DFT results

La2B4O9 (P-1, triclinic) / derived from the RPA on formation and cohesion (on r²SCAN's orbitals) / formation energy per O atom by the RPA: -5.18 eV